crystal; symmetry; case; functional; remark; result
hydroxylated α-Al2O3(0001), with 15.3 bridging OH per nm²; -; reaction O-H* + Sn(iPr)(NMe2)3 → O-Sn(iPr)(NMe2)2* + HNMe2 (first ligand exchange), 1.37 nm² cell; r2SCAN+rVV10; not checked against measurements; "adsorption energy before reaction (negative if bound) -1.31 eV; reaction energy (from the separated reactants to the separated products) -1.22 eV; reaction energy (from the separated reactants to the separated products, at the best site found) -1.41 eV; reaction energy (from the separated reactants to the adsorbed products, before desorption) -0.68 eV"
gas-phase reaction Ir[MeC(NMe)2](CO)2 + OH → Ir(CH3NC(CH3)NCH2)(CO)2 + H2O; -; Me-amd: N,N'-dimethylacetamidinate; ωB97X-D3(BJ); -; "reaction entropy at 298 K and 1 bar -9.1 J/(mol K); zero-point contribution to the reaction enthalpy 1.6 kJ/mol"
amorphous HfO2 on amorphous InGaZnO4; -; "Ga atom (bonded to 5 O at 1.85 to 2.09 Å; 2.2 Å from the defect's centre; 3.2 Å into the amorphous InGaZnO4 from the interface) at interstitial H (charge +1; 1.0 Å into the amorphous InGaZnO4 from the interface) in a stack"; PBEsol ΔSCF on HSE06 geometries; "atoms' shifts narrowly missed their lab check; one small model of the interface"; "core-level Ga 2p binding-energy shift (relative to the same atom without the defect) 0.62 eV; initial-state part of the Ga 2p shift (relative to the same atom without the defect) 0.61 eV; final-state (screening) part of the Ga 2p shift (relative to the same atom without the defect) 0.01 eV"
gaseous InH2(OiPr); -; name: dihydrido(isopropoxo)indium; G0W0@ωB97X-D3(BJ)//ωB97X-D3(BJ); not checked against measurements; "binding energy of occupied level 2 (counted from the highest, with levels of like energy grouped) 9.9 eV; binding energy of occupied level 3 (counted from the highest, with levels of like energy grouped) 11.1 eV; binding energy of occupied level 4 (counted from the highest, with levels of like energy grouped) 12.4 eV; binding energy of occupied level 5 (counted from the highest, with levels of like energy grouped) 12.5 eV; binding energy of occupied level 6 (counted from the highest, with levels of like energy grouped) 12.8 eV; binding energy of occupied level 7 (counted from the highest, with levels of like energy grouped) 13.6 eV"
NbAl3; I4/mmm; In on Nb's site, rich limits set by the pure elements or spontaneous vacancies, ignoring other compounds; DFT-r2SCAN; not checked against measurements; "solution energy (Nb-rich, In from bulk In) 4.38 eV; solution energy (Al-rich, In from bulk In) 2.45 eV"
H diffusion along the coincidence interface of Ru(0001) with β-Si3N4(0001); -; commensurate 25:3 interface supercell, rotated 30°, Si3N4 strained 2.6%/2.6%; DFT-r2SCAN; "this method missed its lab check; an idealized interface"; "energy of the substitutional H above the most stable state of H there 1.34 eV; energy of the interstitial H above the most stable state of H there 0.00 eV"
α-AlF3(01-12) at its sixfold site; -; reaction Al* + 3 F* + 2 pyridine(g) → Al vacancy + AlF3(py)2(g) (py = pyridine) at a top Al atom (originally bonded to 6 F), 1.92 nm² cell; rev-vdW-DF2//r2SCAN+rVV10; not checked against measurements; overall reaction energy per atom removed 2.21 eV
Sn diffusion along the Σ11 (113)[1-10] symmetric tilt grain boundary in fcc Rh; -; -; RPBE; the same calculation in r2SCAN missed its lab check; "energy of the substitutional Sn above the most stable state of Sn there 0.00 eV; energy of the pair of substitutional Sn and a vacancy on Rh sites above the most stable state of Sn there 0.91 eV"